- Mg3Zn5O8 (Cm): rigid-ion Morse (force field) energy per atom referenced to the C2 atomic arrangement 0.130 meV/atom